Task: estimate the r2SCAN+rVV10 result for barium manganese antimonide (BaMn₂Sb₂) [I4/mmm].
Answer: electrons per atom (filled shells, Ba 5p) 6.0, band centre from the valence band top (filled shells, Ba 5p) -14.09 eV, electrons per atom (filled shells, Mn 3d) 5.5, band centre from the valence band top (filled shells, Mn 3d) -3.31 eV, electrons per atom (filled shells, Sb 5s) 1.7 and band centre from the valence band top (filled shells, Sb 5s) -9.37 eV

Task: estimate the r2SCAN+rVV10 result for C₇H₁₆ClNO₄ [P2₁].
Answer: electrons per atom (filled shells, C 2p) 2.7, band centre from the valence band top (filled shells, C 2p) -4.97 eV, electrons per atom (filled shells, H 1s) 0.6, band centre from the valence band top (filled shells, H 1s) -5.30 eV, electrons per atom (filled shells, O 2p) 4.8 and band centre from the valence band top (filled shells, O 2p) -3.47 eV

Task: estimate the r²SCAN result for barium indium gallium oxide (Ba₂InGaO₅) [Imma].
Answer: electrons per atom (filled shells, Ba 5p) 5.9, band centre from the valence band top (filled shells, Ba 5p) -11.01 eV, electrons per atom (filled shells, In 5s) 0.6, band centre from the valence band top (filled shells, In 5s) -5.23 eV, electrons per atom (filled shells, In 5p) 0.8 and band centre from the valence band top (filled shells, In 5p) -3.21 eV

Q: What does r²SCAN give for Mg3NiAg2In3 [P-62m]?
A: The electrons per atom (filled shells, Ni 3d) is 9.0, the band centre from the Fermi level (filled shells, Ni 3d) is -1.65 eV, the electrons per atom (filled shells, Ag 4d) is 9.8, the band centre from the Fermi level (filled shells, Ag 4d) is -5.45 eV, the electrons per atom (filled shells, In 5s) is 1.4 and the band centre from the Fermi level (filled shells, In 5s) is -5.73 eV.

Q: What does r2SCAN+rVV10 give for C₁₁H₉ClN₄O₄ [P1̄]?
A: The electrons per atom (filled shells, C 2p) is 2.5, the band centre from the valence band top (filled shells, C 2p) is -4.97 eV, the electrons per atom (filled shells, H 1s) is 0.6, the band centre from the valence band top (filled shells, H 1s) is -6.32 eV, the electrons per atom (filled shells, O 2p) is 4.5 and the band centre from the valence band top (filled shells, O 2p) is -2.95 eV.

Q: What does r2SCAN+rVV10 give for sodium indium thorium chloride (NaInThCl₆) [P3̄1c]?
A: The electrons per atom (filled shells, Cl 3p) is 5.4 and the band centre from the valence band top (filled shells, Cl 3p) is -2.73 eV.

Q: What does r2SCAN+U give for sodium silver chromium chloride (NaAgCrCl₆) [C2]?
A: The electrons per atom (filled shells, Ag 4d) is 9.5, the band centre from the valence band top (filled shells, Ag 4d) is -3.04 eV, the electrons per atom (filled shells, Cr 3d) is 4.4, the band centre from the valence band top (filled shells, Cr 3d) is -2.46 eV, the electrons per atom (filled shells, Cl 3p) is 5.5 and the band centre from the valence band top (filled shells, Cl 3p) is -2.25 eV.

Q: What does r²SCAN give for the Ti-Au-Sn compound Ti₄Au₃Sn₂ [C2/m]?
A: The electrons per atom (filled shells, Sn 5p) is 3.2 and the band centre from the Fermi level (filled shells, Sn 5p) is -3.75 eV.

Task: estimate the r²SCAN result for scandium niobium germanide (Sc₂NbGe₂) [P4/mbm].
Answer: electrons per atom (filled shells, Ge 4p) 3.1 and band centre from the Fermi level (filled shells, Ge 4p) -2.71 eV

Task: estimate the r²SCAN result for titanium niobium germanide (TiNbGe) [P4/nmm].
Answer: electrons per atom (filled shells, Ti 3d) 3.0, band centre from the Fermi level (filled shells, Ti 3d) -1.61 eV, electrons per atom (filled shells, Nb 4d) 4.3, band centre from the Fermi level (filled shells, Nb 4d) -2.35 eV, electrons per atom (filled shells, Ge 4s) 1.3 and band centre from the Fermi level (filled shells, Ge 4s) -9.50 eV

Q: What does r2SCAN+rVV10 give for the Ca-In-Bi compound Ca₂In₃Bi₃ [Pmmm]?
A: The electrons per atom (filled shells, In 5s) is 1.5, the band centre from the Fermi level (filled shells, In 5s) is -4.88 eV, the electrons per atom (filled shells, In 5p) is 2.0, the electrons per atom (filled shells, Bi 6s) is 1.8, the band centre from the Fermi level (filled shells, Bi 6s) is -10.89 eV and the electrons per atom (filled shells, Bi 6p) is 3.5.

Q: What does r2SCAN+rVV10 give for cesium copper sulfide (CsCu₃S₂) [P3̄m1]?
A: The electrons per atom (filled shells, Cs 5p) is 6.0, the band centre from the valence band top (filled shells, Cs 5p) is -8.42 eV, the electrons per atom (filled shells, Cu 3d) is 9.7, the band centre from the valence band top (filled shells, Cu 3d) is -2.18 eV, the electrons per atom (filled shells, S 3p) is 5.0 and the band centre from the valence band top (filled shells, S 3p) is -3.50 eV.

Task: estimate the r²SCAN result for lanthanum gold gallium germanide (La₂Au₄Ga₃Ge) [P4̄m2].
Answer: electrons per atom (filled shells, Ge 4p) 2.8 and band centre from the Fermi level (filled shells, Ge 4p) -3.56 eV

Q: What does r2SCAN+rVV10 give for CdInSbTe [R3m]?
A: The electrons per atom (filled shells, Cd 4d) is 10, the band centre from the valence band top (filled shells, Cd 4d) is -8.65 eV, the electrons per atom (filled shells, In 5s) is 1.1, the band centre from the valence band top (filled shells, In 5s) is -5.85 eV, the electrons per atom (filled shells, In 5p) is 1.8 and the electrons per atom (filled shells, Sb 5s) is 1.5.

Task: estimate the r²SCAN result for the Sc-Mn-Co compound Sc₂MnCo₃ [P6₃/mmc].
Answer: electrons per atom (filled shells, Sc 3d) 2.0, band centre from the Fermi level (filled shells, Sc 3d) -2.00 eV, electrons per atom (filled shells, Mn 3d) 5.8, band centre from the Fermi level (filled shells, Mn 3d) -2.30 eV, electrons per atom (filled shells, Co 3d) 7.8 and band centre from the Fermi level (filled shells, Co 3d) -2.59 eV

Task: estimate the r²SCAN result for BaCa2Ga4 [Immm].
Answer: electrons per atom (filled shells, Ba 5p) 5.9, band centre from the Fermi level (filled shells, Ba 5p) -13.29 eV, electrons per atom (filled shells, Ga 4s) 1.3, band centre from the Fermi level (filled shells, Ga 4s) -6.02 eV, electrons per atom (filled shells, Ga 4p) 2.7 and band centre from the Fermi level (filled shells, Ga 4p) -1.74 eV

Task: estimate the r2SCAN+rVV10 result for Ba4LaS5 [I4/m].
Answer: electrons per atom (filled shells, Ba 5p) 6.0, band centre from the Fermi level (filled shells, Ba 5p) -14.19 eV, electrons per atom (filled shells, La 5d) 1.9, electrons per atom (filled shells, La 4f) 0.2, band centre from the Fermi level (filled shells, La 4f) -3.39 eV and electrons per atom (filled shells, S 3p) 5.2

Q: What does r²SCAN give for Ba3In2Al3 [P63/mmc]?
A: The electrons per atom (filled shells, Al 3p) is 2.5 and the band centre from the Fermi level (filled shells, Al 3p) is -2.36 eV.

Task: estimate the r²SCAN result for iron cobalt ruthenium antimonide (Fe₂CoRuSb₈) [P2/m].
Answer: electrons per atom (filled shells, Fe 3d) 7.0, band centre from the Fermi level (filled shells, Fe 3d) -1.79 eV, electrons per atom (filled shells, Co 3d) 8.0, band centre from the Fermi level (filled shells, Co 3d) -2.03 eV, electrons per atom (filled shells, Ru 4d) 7.6 and band centre from the Fermi level (filled shells, Ru 4d) -2.39 eV

Q: What does r²SCAN give for the Ho-Au-Sn compound HoAuSn [P6₃mc]?
A: The electrons per atom (filled shells, Ho 5d) is 2.2, the band centre from the Fermi level (filled shells, Ho 5d) is -3.23 eV, the electrons per atom (filled shells, Au 5d) is 9.5, the band centre from the Fermi level (filled shells, Au 5d) is -5.77 eV, the electrons per atom (filled shells, Sn 5s) is 1.4 and the band centre from the Fermi level (filled shells, Sn 5s) is -8.41 eV.

Q: What does r2SCAN+rVV10 give for La₂Ge₂Bi [P4/mbm]?
A: The electrons per atom (filled shells, Ge 4p) is 2.7, the band centre from the Fermi level (filled shells, Ge 4p) is -2.54 eV, the electrons per atom (filled shells, Bi 6s) is 1.7, the band centre from the Fermi level (filled shells, Bi 6s) is -11.15 eV, the electrons per atom (filled shells, Bi 6p) is 3.1 and the band centre from the Fermi level (filled shells, Bi 6p) is -2.98 eV.

Q: What does r²SCAN give for the Sc-Ir-In compound Sc₁₂IrIn₃ [P4/mmm]?
A: The electrons per atom (filled shells, In 5p) is 2.9 and the band centre from the Fermi level (filled shells, In 5p) is -1.88 eV.

Q: What does r²SCAN give for calcium nickel germanide (Ca₃Ni₂Ge₄) [C2/m]?
A: The electrons per atom (filled shells, Ni 3d) is 9.0, the band centre from the Fermi level (filled shells, Ni 3d) is -1.78 eV, the electrons per atom (filled shells, Ge 4s) is 1.5, the band centre from the Fermi level (filled shells, Ge 4s) is -8.67 eV, the electrons per atom (filled shells, Ge 4p) is 3.4 and the band centre from the Fermi level (filled shells, Ge 4p) is -2.66 eV.

Task: estimate the r²SCAN result for the Ca-Y-Pt compound CaYPt₄ [F4̄3m].
Answer: electrons per atom (filled shells, Y 4d) 2.1, band centre from the Fermi level (filled shells, Y 4d) -3.02 eV, electrons per atom (filled shells, Pt 5d) 9.0 and band centre from the Fermi level (filled shells, Pt 5d) -3.48 eV

Task: estimate the r²SCAN result for the Zr-Rh-Au-Zn compound ZrRhAuZn [I4̄m2].
Answer: electrons per atom (filled shells, Zn 3d) 9.9 and band centre from the Fermi level (filled shells, Zn 3d) -7.99 eV

Q: What does r²SCAN give for lanthanum palladium silicide (LaPd₄Si₂) [P4₂/mnm]?
A: The electrons per atom (filled shells, La 5d) is 2.2, the band centre from the Fermi level (filled shells, La 5d) is -2.91 eV, the electrons per atom (filled shells, La 4f) is 0.2, the band centre from the Fermi level (filled shells, La 4f) is -2.23 eV, the electrons per atom (filled shells, Pd 4d) is 9.2 and the band centre from the Fermi level (filled shells, Pd 4d) is -3.43 eV.

Q: What does r2SCAN+rVV10 give for C14H16F2N2O3 [P-1]?
A: The electrons per atom (filled shells, C 2p) is 2.6, the band centre from the valence band top (filled shells, C 2p) is -6.07 eV, the electrons per atom (filled shells, H 1s) is 0.7, the band centre from the valence band top (filled shells, H 1s) is -6.05 eV, the electrons per atom (filled shells, O 2p) is 4.5 and the band centre from the valence band top (filled shells, O 2p) is -4.58 eV.

Task: estimate the r²SCAN result for the Ca-Pd-Al compound CaPdAl₂ [Pnma].
Answer: electrons per atom (filled shells, Pd 4d) 9.4, band centre from the Fermi level (filled shells, Pd 4d) -4.03 eV, electrons per atom (filled shells, Al 3p) 2.5 and band centre from the Fermi level (filled shells, Al 3p) -2.76 eV

Q: What does r²SCAN give for FeSeS [P2₁3]?
A: The electrons per atom (filled shells, Fe 3d) is 6.9, the band centre from the valence band top (filled shells, Fe 3d) is -0.91 eV, the electrons per atom (filled shells, Se 4p) is 4.2, the band centre from the valence band top (filled shells, Se 4p) is -4.05 eV, the electrons per atom (filled shells, S 3p) is 4.4 and the band centre from the valence band top (filled shells, S 3p) is -4.32 eV.

Task: estimate the r²SCAN result for Ni31Si12 [P321].
Answer: electrons per atom (filled shells, Ni 3d) 8.9, band centre from the Fermi level (filled shells, Ni 3d) -2.17 eV, electrons per atom (filled shells, Si 3p) 3.1 and band centre from the Fermi level (filled shells, Si 3p) -4.86 eV

Task: estimate the r²SCAN result for calcium rhodium copper silicide (Ca₂Rh₂CuSi₃) [Amm2].
Answer: electrons per atom (filled shells, Rh 4d) 8.5, band centre from the Fermi level (filled shells, Rh 4d) -3.36 eV, electrons per atom (filled shells, Cu 3d) 9.8, band centre from the Fermi level (filled shells, Cu 3d) -3.54 eV, electrons per atom (filled shells, Si 3p) 3.3 and band centre from the Fermi level (filled shells, Si 3p) -3.27 eV

Task: estimate the r²SCAN result for Sc₂Ag₂Sr₃O₅S₂ [I4/mmm].
Answer: electrons per atom (filled shells, Ag 4d) 9.8, band centre from the valence band top (filled shells, Ag 4d) -3.50 eV, electrons per atom (filled shells, Sc 3d) 1.3, band centre from the valence band top (filled shells, Sc 3d) -2.94 eV, electrons per atom (filled shells, O 2p) 5.1 and band centre from the valence band top (filled shells, O 2p) -2.38 eV